compound  symmetry  system  theory  remark  result
Ba2SrS3  No. 164  for T = 600 K  r2SCAN+rVV10  -  phonon frequency below which 50% of the heat is carried for a grain size of 100 nm 57 cm^-1; phonon frequency below which 90% of the heat is carried for a grain size of 100 nm 120 cm^-1
Zn2SeS  No. 160  -  r2SCAN  -  Fröhlich effective mass for holes 0.62 m_0; m_e* (Fröhlich model) 0.17 m_0
C5H4MgN2O5  No. 4  -  r2SCAN+rVV10  without LO-TO splitting  highest-frequency Γ mode without LO–TO splitting 3532 cm^-1
LuY15O24  C2  -  r2SCAN  -  constant-volume specific heat (Cv, 298 K) 0.425 J g⁻¹ K⁻¹